Simulation summary

Br-terminated Si(100)-(2×1), one Br per dimer atom, etch step (*Si)2SiBr2 + Br2(g) → (*Si)SiBr3 + *SiBr (Br2 breaking the Si-Si back bond; once the site has reacted with 1 Br2), in-plane supercell area: 1.18 nm2 by r2SCAN+rVV10 (remark: this method missed its lab check on barriers; a higher saddle may lie on the way; a lower path may exist; includes the strain of a crowded layer; one ligand starts as a bridge to another atom; other bonds change too; the saddle covers only a later part of the step) -> intrinsic barrier from the adsorbed state 1.48 eV, transition-state energy relative to the separated reactants 1.16 eV, overall activation barrier (maximum energy increase from any state to a subsequent one) 1.48 eV
bare amorphous Al2O3, ligand transfer O* + PCl3 → O-PCl2* + Cl*, which hands Cl to a top Al atom (originally bonded to 3 O), 1.11 nm² cell by r2SCAN+rVV10 (remark: not checked against measurements; no saddle was found; one patch of a glass that a learned potential made; the barrier from the intact adsorbed state is unknown) -> barrier height measured from the initial state of the reaction path 0.00 eV
otherwise H-covered 3C-SiC(001)-2×1, reaction GeH4(g) → GeH3* + H* (dissociative adsorption) at the two atoms of one dimer (bare Si and bare Si), 1.52 nm² simulation cell by HSE06-D3(BJ)//r2SCAN+rVV10 (remark: r2SCAN+rVV10 missed its lab check on barriers) -> forward reaction barrier from the adsorbed state 0.18 eV, transition-state energy relative to the separated reactants -0.53 eV, backward reaction barrier 2.95 eV, effective energy barrier (largest climb from any state to any later state on the path) 0.18 eV
clean platinum (111) surface, reaction TaCl5 → TaCl4* + Cl* (dissociative adsorption), 1.07 nm² simulation cell by RPBE//r2SCAN+rVV10 (remark: r2SCAN+rVV10 missed its lab check on barriers; its electronic state is in doubt) -> forward reaction barrier from the adsorbed state 0.04 eV, transition-state energy relative to the separated reactants 0.50 eV, backward reaction barrier 0.42 eV, effective energy barrier (largest climb from any state to any later state on the path) 0.50 eV
(101)-oriented alpha-cristobalite SiO₂ with a silanol number of 4.9 OH/nm2 (all single silanols), reaction O-H* + Si(NMe2)4 → O-Si(NMe2)3* + HNMe2 (first ligand exchange), computational cell spanning 1.63 nm^2 by rev-vdW-DF2//r2SCAN+rVV10 (remark: r2SCAN+rVV10 missed its lab check on barriers) -> barrier height ΔE‡ referenced to the adsorbed reactant state 0.75 eV, transition-state energy relative to the separated reactants -0.15 eV, reverse activation barrier Ea,r with respect to the adsorbed products 1.32 eV, overall kinetic barrier (largest E_later − E_earlier over all pairs of states, counting desorption) 0.75 eV
hydrogen-passivated germanium (110) surface outside the reaction site, reaction B(CH3)3(g) → B(CH3)2* + CH3* (dissociative adsorption) at two bonded surface atoms (bare Ge and bare Ge), 1.36 nm² simulation cell by r2SCAN+rVV10 (remark: this method missed its lab check on barriers) -> forward reaction barrier from the adsorbed state 0.69 eV, transition-state energy relative to the separated reactants 0.33 eV, backward reaction barrier 1.50 eV, effective energy barrier (largest climb from any state to any later state on the path) 0.69 eV
clean GaAs(110), reaction PH2C(CH3)3(g) → PHC(CH3)3* + H* (dissociative adsorption; PHC(CH3)3 goes to the Ga atom and H to the As atom) at two bonded surface atoms (bare Ga and bare As), 1.35 nm² cell by rev-vdW-DF2//r2SCAN+rVV10 (remark: r2SCAN+rVV10 missed its lab check on barriers) -> forward reaction barrier from the adsorbed state 1.42 eV, transition-state energy relative to the separated reactants 0.42 eV, backward reaction barrier 0.88 eV
a-La₂Si₂O₇, reaction La-O + H2 → La-H + H-O of one molecule with one La-O bond, one representative bond of length 2.43 Å between the attacked La (bound to 8 O) and the departing O (bound to 1 Si and 2 La, at 108° and 157° to the bond) by r2SCAN+rVV10 (remark: barely checked against measurements; a learned potential made the glass; other bonds change too; probably about 0.2 eV too low, to judge by coupled cluster on molecules; the search is unsure in glasses with a metal; includes the molecule's move from another atom, where it may react more easily; the attacked bond doesn't fully break) -> activation energy relative to the molecule's lowest-energy state next to the bond 1.50 eV
H-terminated Si₀.₅Ge₀.₅(100)-(2×1) with one H per dimer atom, etch step (*Ge)(*Si)(*SiH)GeH + HF(g) → (*Ge)(*Si)GeHF + *SiH2 (HF breaking the Ge-Si dimer bond), reactive Ge (initial bond lengths to H, Si, Si, Ge of 1.54, 2.40, 2.46, 2.44 Å), scission of the 2.46 Å bond, 1.22 nm² supercell by rev-vdW-DF2//r2SCAN+rVV10 (remark: r2SCAN+rVV10 missed its lab check on barriers; one random arrangement of the alloy) -> ΔE‡ relative to the adsorbed reactants 1.41 eV, transition-state energy relative to the separated reactants 1.21 eV, ΔE‡_rev 1.64 eV, overall reaction barrier, taken as the greatest climb from any state to one after it 1.41 eV
(0001)-oriented beta-Si₃N₄ with surface concentrations of 6.0 NH₂/nm2 and 6.0 NH/nm2, reaction Al-N-H* + AlCl3 → Al-N-AlCl2* + HCl (next cycle's ligand exchange; following N-H* + AlMe3 → N-AlMe2* + CH4 and then N-AlMe2* + NH3 → N-AlMe(NH2)* + CH4 and then N-AlMe(NH2)* + NH3 → N-Al(NH2)2* + CH4; the grafted Al is bonded to one N and two NH2 of the surface), computational cell spanning 1.50 nm^2 by RPBE//r2SCAN+rVV10 (remark: r2SCAN+rVV10 missed its lab check on barriers) -> barrier height ΔE‡ referenced to the adsorbed reactant state 1.01 eV, transition-state energy relative to the separated reactants -0.86 eV, reverse reaction barrier, measured from an intermediate 0.17 eV, overall kinetic barrier (largest E_later − E_earlier over all pairs of states, counting desorption) 1.36 eV
pristine (110) facet of InP, reaction Sb(CH3)3(g) → Sb(CH3)2* + CH3* (dissociative adsorption; Sb(CH3)2 goes to the P atom and CH3 to the In atom) at two top atoms that face each other across a trough (bare In and bare P), computational cell spanning 1.47 nm^2 by rev-vdW-DF2//r2SCAN+rVV10 (remark: r2SCAN+rVV10 missed its lab check on barriers) -> barrier height ΔE‡ referenced to the adsorbed reactant state 1.06 eV, transition-state energy relative to the separated reactants 0.07 eV, ΔE‡_rev 0.68 eV
surface-fluorinated bixbyite In₂O₃(111) (F coverage: 3.4 atoms/nm²), ligand transfer F* + Sn(acac)2 → acac* + SnF(acac), which hands acac to a top In atom (originally bonded to 3 O and 3 F), in-plane supercell area: 1.78 nm2 by rev-vdW-DF2//r2SCAN+rVV10 (remark: r2SCAN+rVV10 missed its lab check on barriers; a higher saddle may lie on the way; a lower path may exist; the barrier may be largely the molecule's release from another site; the reagent may bind far more strongly at the surface's O) -> intrinsic barrier from the adsorbed state 0.88 eV
InF₃ (011̄2) surface, ligand transfer F* + SOCl2 → Cl* + SOFCl, which hands Cl to a top In atom (originally bonded to 6 F), in-plane supercell area: 1.17 nm2 by r2SCAN+rVV10 (remark: this method missed its lab check on barriers; the barrier may be largely the molecule's release from another site) -> intrinsic barrier from the adsorbed state 0.52 eV, transition-state energy relative to the separated reactants -0.11 eV, reverse barrier height referenced to the adsorbed products 0.52 eV, overall barrier height with desorption, max(Ej − Ei) for state j after state i 0.52 eV
amorphous GeS2, reaction S-S + NH3 → S-NH2 + H-S of one molecule with one S-S bond, at one 2.05 Å bond picked for a low transition state and for a low product, with the attacked S bonded to 1 S and 1 Ge, and the leaving S to 1 S and 1 Ge at an angle of 104° to the bond by r2SCAN on r2SCAN+rVV10 geometries (remark: barely checked against measurements; a learned potential made the glass; other bonds change too; probably about 0.2 eV too low, to judge by coupled cluster on molecules; includes the molecule's move from another atom, where it may react more easily) -> activation energy relative to the molecule's lowest-energy state next to the bond 2.01 eV
bare InAs(110), etch step CH3Cl(g) → CH3 (on 1 As) + Cl (on 1 In) (CH3Cl breaking its C-Cl bond), 1.57 nm² cell by rev-vdW-DF2//r2SCAN+rVV10 (remark: not checked against measurements) -> ΔE‡ relative to the adsorbed reactants 0.53 eV, transition-state energy relative to the separated reactants 0.06 eV, ΔE‡_rev 1.37 eV
(100)-oriented TiN with a clean surface, etch step *NH2 + *NH → *N + NH3(g) (NH3 forming from NH2 and a neighbouring NH; once the site has reacted with 3 HBr), in-plane supercell area: 1.16 nm2 by r2SCAN+rVV10 (remark: not checked against measurements; a higher saddle may lie on the way; the initial surface may have a lower form; the reference surface relaxed to a lower form; the saddle covers only a later part of the step) -> energy barrier 0.53 eV
CaF₂ (111) surface, ligand transfer F* + Sn(acac)2 → acac* + SnF(acac), which hands acac to a top Ca atom (originally bonded to 7 F), in-plane supercell area: 1.52 nm2 by rev-vdW-DF2//r2SCAN+rVV10 (remark: r2SCAN+rVV10 missed its lab check on barriers; a higher saddle may lie on the way; a lower path may exist) -> intrinsic barrier from the adsorbed state 0.73 eV, transition-state energy relative to the separated reactants -0.10 eV, reverse barrier height referenced to the adsorbed products 0.74 eV, overall barrier height with desorption, max(Ej − Ei) for state j after state i 1.15 eV
Si₃₂C₁₆O₄₈H₃₂ supercell representing OSG (SiCOH) with one CH₂ bridge per three oxygen bridges, reaction Si-O + CH3OH → Si-OCH3 + H-O of one molecule with one Si-O bond, bond with min. ETS among those tested by PBE0-D3(BJ) on r2SCAN+rVV10 geometries (remark: barely checked against measurements; the glass is a bond-switching model; probably about 0.2 eV too low, to judge by coupled cluster on molecules) -> activation energy relative to the molecule's lowest-energy state next to the bond 1.34 eV
I-covered Mo(110) (0.9 I atoms per nm² on the terrace), etch step *MoI + *I → MoI2(g) (the Mo is an adatom, and takes I from the terrace), in-plane supercell area: 1.12 nm2 by RPBE//r2SCAN+rVV10 (remark: not checked against measurements; a higher saddle may lie on the way) -> energy barrier 0.29 eV, reverse barrier height referenced to the adsorbed products 0.12 eV
bare Nb(110), reaction CoCp(CO)2 → Co(C5H5)(CO)* + CO* (dissociative adsorption), 1.23 nm² cell by r2SCAN+rVV10 (remark: this method missed its lab check on barriers; a higher saddle may lie on the way) -> forward reaction barrier from the adsorbed state 0.61 eV, transition-state energy relative to the separated reactants -5.38 eV, backward reaction barrier 0.39 eV
bare cubic TaN(100), distorted, reaction MoO2Cl2 → MoO2Cl* + Cl* (dissociative adsorption), 1.54 nm² simulation cell by r2SCAN+rVV10 (remark: this method missed its lab check on barriers; its electronic state is in doubt; other bonds change too; the ideal slab's distortion is peculiar to this cell; the saddle may be that of another motion) -> forward reaction barrier from the adsorbed state 1.03 eV, transition-state energy relative to the separated reactants -5.73 eV, backward reaction barrier 0.01 eV
ZrF₄ (β polymorph), (100) surface, ligand transfer F* + TiBr4 → Br* + TiFBr3, which hands Br to a top Zr atom (originally bonded to 6 F), in-plane supercell area: 1.54 nm2 by RPBE//r2SCAN+rVV10 (remark: r2SCAN+rVV10 missed its lab check on barriers; a higher saddle may lie on the way; the saddle may be that of another motion) -> intrinsic barrier from the adsorbed state 0.14 eV, transition-state energy relative to the separated reactants 1.04 eV, reverse barrier height referenced to the adsorbed products -0.07 eV
hydroxylated HfO₂(1̄11) of the monoclinic phase, with 2.3 terminal and 2.3 bridging OH groups per nm², reaction O-H* + SiMeCl3 → O-SiMeCl2* + HCl (first ligand exchange), computational cell spanning 1.31 nm^2 by RPBE//r2SCAN+rVV10 (remark: r2SCAN+rVV10 missed its lab check on barriers; a lower path may exist) -> barrier height relative to the starting point of the path 0.63 eV, transition-state energy relative to the separated reactants 1.02 eV, reverse reaction barrier, measured from an intermediate 1.22 eV, overall kinetic barrier (largest E_later − E_earlier over all pairs of states, counting desorption) 1.02 eV
H-passivated diamond(111), reaction NH2(g) + H* → NH3(g) (abstraction by a radical) at a surface C atom, 0.88 nm² simulation cell by RPBE//r2SCAN+rVV10 (remark: r2SCAN+rVV10 missed its lab check on barriers) -> forward reaction barrier from the adsorbed state 0.16 eV, transition-state energy relative to the separated reactants 0.17 eV, Eb,rev referenced to the adsorbed products 0.68 eV, overall kinetic barrier for reaction and desorption (largest cumulative climb between any state and a later one) 0.17 eV
otherwise clean GaN(10-10), with one In atom in the nearest like top site that isn't bonded to the site, reaction NH3(g) + CH3* → NH2* + CH4(g) (exchange with a surface group; the molecule's H atom bonds to the surface group's C atom, and the rest of the molecule stays on the surface) at a surface Ga atom, a neighbouring N bears H, 1.32 nm² cell by r2SCAN+rVV10 (remark: not checked against measurements; a higher saddle may lie on the way; the barrier may be largely the molecule's release from another site; the saddle may be that of another motion) -> forward reaction barrier from the adsorbed state 1.56 eV, transition-state energy relative to the separated reactants -0.10 eV, reverse barrier relative to an intermediate state 1.42 eV
GaN(10-10), with one NH2 on each top Ga and one H on each top N, reaction N-H* + Ti(NMe2)4 → N-Ti(NMe2)3* + HNMe2 (first ligand exchange), 0.99 nm² cell by rev-vdW-DF2//r2SCAN+rVV10 (remark: r2SCAN+rVV10 missed its lab check on barriers) -> barrier height ΔE‡ referenced to the adsorbed reactant state 0.82 eV, transition-state energy relative to the separated reactants 0.17 eV, reverse activation barrier Ea,r with respect to the adsorbed products 0.29 eV
LaF₃ (0001) surface, ligand transfer F* + Zn(C2H5)2 → C2H5* + ZnF(C2H5), which hands C2H5 to a top La atom (originally bonded to 9 F), in-plane supercell area: 1.33 nm2 by HSE06-D3(BJ)//r2SCAN+rVV10 (remark: r2SCAN+rVV10 missed its lab check on barriers; a lower path may exist; the barrier may be largely the molecule's release from another site) -> intrinsic barrier from the adsorbed state 1.75 eV, transition-state energy relative to the separated reactants 0.91 eV, reverse barrier height referenced to the adsorbed products 0.22 eV, overall barrier height with desorption, max(Ej − Ei) for state j after state i 2.55 eV
bare anatase TiO₂ (001) slab, etch step CCl4(g) → CCl3 (near the surface, with no covalent bond to it) + Cl (on 1 Ti), with the surface's Ti-O and Ti-O parted, where the CCl3 is held as a cation (CCl4 breaking its C-Cl bond), in-plane supercell area: 1.28 nm2 by r2SCAN+rVV10 (remark: not checked against measurements; the saddle may be that of another motion; the surface is metastable, as it has a lower form) -> intrinsic barrier from the adsorbed state 0.89 eV, transition-state energy relative to the separated reactants 0.29 eV, backward reaction barrier 0.32 eV, overall activation barrier (maximum energy increase from any state to a subsequent one) 0.89 eV
hydroxylated tetragonal SrTiO3(001), SrO-ended, with 3.3 OH that bridge two Sr and 3.3 lattice OH per nm², etch step HCl(g) → Cl (on 2 Sr) + H (on 1 OH), with the surface's Sr-O parted (HCl splitting its H-Cl bond, starting over Sr and O), 1.21 nm² cell by r2SCAN+rVV10 (remark: not checked against measurements; no saddle was found; the surface is metastable, as it has a lower form) -> barrier height measured from the initial state of the reaction path 0.00 eV
bare Ag(111), etch step CHF3(g) → CHF2 (on 1 Ag) + F (on 3 Ag) (CHF3 breaking its C-F bond), 1.15 nm² cell by RPBE//r2SCAN+rVV10 (remark: not checked against measurements) -> intrinsic barrier from the adsorbed state 2.07 eV, transition-state energy relative to the separated reactants 2.23 eV, backward reaction barrier 0.56 eV, overall activation barrier (maximum energy increase from any state to a subsequent one) 2.23 eV
rutile-structured SnO₂ (110) surface without adsorbates, etch step *OH + *OH → *O + H2O(g) (H2O forming from OH and a neighbouring OH; once the site has reacted with 2 HF), lateral cell size: 1.29 nm² by rev-vdW-DF2//r2SCAN+rVV10 (remark: not checked against measurements; sensitive to the slab's thickness; the initial surface may have a lower form) -> reaction barrier 2.15 eV, reverse activation barrier with respect to the adsorbed final state 0.82 eV
clean aluminum (111) surface, reaction TaCl5 → TaCl4* + Cl* (dissociative adsorption), 1.10 nm² simulation cell by RPBE//r2SCAN+rVV10 (remark: r2SCAN+rVV10 missed its lab check on barriers) -> forward reaction barrier from the adsorbed state 0.04 eV, transition-state energy relative to the separated reactants 0.15 eV, backward reaction barrier 0.40 eV, effective energy barrier (largest climb from any state to any later state on the path) 0.15 eV